Simulation summary

PET-MAD-S 1.6 (machine-learned potential) run on FrRb2NbTe4 (I-42m) finished: elastic modulus C11 = 24.73 GPa, elastic modulus C12 = 4.68 GPa, elastic modulus C13 = 3.76 GPa, elastic modulus C33 = 23.43 GPa, elastic modulus C44 = -1.29 GPa
PBEsol run on CaTl2Se2O8 (R-3m) (remark: doubtful: the cell is unstable against strain in DFT) finished: elastic modulus C11 = 51.25 GPa, elastic modulus C12 = 46.12 GPa, elastic modulus C13 = 20.80 GPa, elastic modulus C33 = 45.48 GPa, elastic modulus C44 = 7.87 GPa
r2SCAN run on Ti2N2O (P-3m1) (remark: doubtful: the cell is unstable against strain in DFT) finished: elastic modulus C11 = 359.2 GPa, elastic modulus C12 = 211.8 GPa, elastic modulus C13 = 156.8 GPa, elastic modulus C33 = 282.0 GPa, elastic modulus C44 = 95.29 GPa
PBEsol run on ScWN3 (R3c) (remark: doubtful: the cell is unstable against strain in DFT) finished: elastic modulus C11 = 385.9 GPa, elastic modulus C12 = 204.5 GPa, elastic modulus C13 = 130.0 GPa, elastic modulus C33 = 265.2 GPa, elastic modulus C44 = 19.23 GPa
PBEsol run on MnPtGe (P63/mmc) finished: elastic modulus C11 = 248.8 GPa, elastic modulus C12 = 177.1 GPa, elastic modulus C13 = 86.48 GPa, elastic modulus C33 = 204.0 GPa, elastic modulus C44 = 27.57 GPa, ν (Hill average) = 0.383
r²SCAN+rVV10 run on Al3N2As (R32) finished: elastic modulus C11 = 187.0 GPa, elastic modulus C12 = 73.93 GPa, elastic modulus C13 = 7.97 GPa, elastic modulus C33 = 19.24 GPa, elastic modulus C44 = -0.09 GPa
PET-OMAD-S (machine-learned potential) run on Cu6InSn (P-6m2) finished: elastic modulus C11 = 90.85 GPa, elastic modulus C12 = 153.3 GPa, elastic modulus C13 = 85.03 GPa, elastic modulus C33 = 193.1 GPa, elastic modulus C44 = 43.94 GPa
PET-MAD-S 1.6 (machine-learned potential) run on CsBrF2 (P63/mmc) finished: elastic modulus C11 = 23.20 GPa, elastic modulus C12 = 14.75 GPa, elastic modulus C13 = 12.59 GPa, elastic modulus C33 = 13.33 GPa, elastic modulus C44 = -2.36 GPa
MEAM (force field) run on MnNi15 (Pm-3m) finished: elastic modulus C11 = 100.1 GPa, elastic modulus C12 = 218.2 GPa, elastic modulus C44 = 147.1 GPa
rVV10 run on Cu2RhCl6 (R-3) (remark: doubtful: the cell is unstable against strain in DFT) finished: elastic modulus C11 = 27.71 GPa, elastic modulus C12 = 48.03 GPa, elastic modulus C13 = 10.72 GPa, elastic modulus C33 = 35.00 GPa, elastic modulus C44 = 5.69 GPa
r2SCAN run on PuCl3 (P63/mmc) (remark: doubtful: the cell is unstable against strain in DFT) finished: elastic modulus C11 = 34.35 GPa, elastic modulus C12 = 102.8 GPa, elastic modulus C13 = 33.81 GPa, elastic modulus C33 = 145.6 GPa, elastic modulus C44 = 11.74 GPa
MACE-MPA-0 (machine-learned potential) run on CaLa2Nb2O9 (I4/mmm) finished: elastic modulus C11 = 292.7 GPa, elastic modulus C12 = 55.24 GPa, elastic modulus C13 = 64.30 GPa, elastic modulus C33 = 122.8 GPa, elastic modulus C44 = -111.0 GPa
PET-MAD-S 1.6 (machine-learned potential) run on SrPtO3 (P63/mmc) (remark: doubtful: the cell is unstable against strain in DFT) finished: elastic modulus C11 = 157.2 GPa, elastic modulus C12 = 50.84 GPa, elastic modulus C13 = 40.13 GPa, elastic modulus C33 = 275.9 GPa, elastic modulus C44 = -29.82 GPa
PBEsol run on CaGeAs2 (I-42d), under an applied pressure of 0.5 GPa finished: elastic modulus C11 = 113.9 GPa, elastic modulus C12 = 49.75 GPa, elastic modulus C13 = 33.74 GPa, elastic modulus C33 = 36.75 GPa, elastic modulus C44 = 8.55 GPa
PBEsol run on Sc2In2C (R-3m) (remark: doubtful: the cell is unstable against strain in DFT) finished: elastic modulus C11 = 146.5 GPa, elastic modulus C12 = 58.78 GPa, elastic modulus C13 = 28.44 GPa, elastic modulus C33 = 186.5 GPa, elastic modulus C44 = -30.78 GPa
SevenNet-l3i5 (machine-learned potential) run on B2 RhFe, with the lattice vectors of RhGa finished: elastic modulus C11 = 164.4 GPa, elastic modulus C12 = 176.8 GPa, elastic modulus C44 = 83.39 GPa
PET-OMat-S (machine-learned potential) run on rubidium dibromoiodate (R-3m) finished: elastic modulus C11 = 5.41 GPa, elastic modulus C12 = 5.03 GPa, elastic modulus C13 = 6.48 GPa, elastic modulus C33 = 13.53 GPa, elastic modulus C44 = -0.92 GPa
PBEsol run on LuBr3 (P63/m) finished: elastic modulus C11 = 4.17 GPa, elastic modulus C12 = 5.78 GPa, elastic modulus C13 = 10.58 GPa, elastic modulus C33 = 88.61 GPa, elastic modulus C44 = 11.21 GPa
MACE-MPA-0 (machine-learned potential) run on Pb2Lu2O5 (P4/mmm) (remark: doubtful: the cell is unstable against strain in DFT) finished: elastic modulus C11 = 67.31 GPa, elastic modulus C12 = 231.0 GPa, elastic modulus C13 = 67.39 GPa, elastic modulus C33 = 113.5 GPa, elastic modulus C44 = 20.29 GPa
PET-OMat-S (machine-learned potential) run on Na2AgAuS2 (P-6m2) (remark: doubtful: the cell is unstable against strain in DFT) finished: elastic modulus C11 = 84.20 GPa, elastic modulus C12 = 88.10 GPa, elastic modulus C13 = 15.99 GPa, elastic modulus C33 = 27.12 GPa, elastic modulus C44 = 7.97 GPa
r2SCAN run on MnRuFeAl (F-43m) (remark: not the ground state; doubtful) finished: elastic modulus C11 = 33.02 GPa, elastic modulus C12 = 305.2 GPa, elastic modulus C44 = -40.42 GPa
N12 run on lead monoselenide (R3m) finished: elastic modulus C11 = 46.11 GPa, elastic modulus C12 = 48.25 GPa, elastic modulus C13 = 6.53 GPa, elastic modulus C33 = 30.38 GPa, elastic modulus C44 = 9.48 GPa
SevenNet-0 (machine-learned potential) run on RuAuF6 (R-3m) (remark: doubtful: the cell is unstable against strain in DFT) finished: elastic modulus C11 = -34.66 GPa, elastic modulus C12 = 187.0 GPa, elastic modulus C13 = 58.63 GPa, elastic modulus C33 = 95.82 GPa, elastic modulus C44 = -5.49 GPa
r2SCAN run on barium monosulfide (P63mc) (remark: doubtful: the cell is unstable against strain in DFT) finished: elastic modulus C11 = 35.63 GPa, elastic modulus C12 = 55.32 GPa, elastic modulus C13 = 7.09 GPa, elastic modulus C33 = 45.58 GPa, elastic modulus C44 = 10.16 GPa